According to DFT-r2SCAN, Cu$_{2}$MgSiSe$_{2}$S$_{2}$ [C2] has a volume of 20.2 Å³ per atom.

At the DFT-r2SCAN level, Ga$_{8}$Ge [I4/mmm] shows a volume of 18.0 Å³ per atom.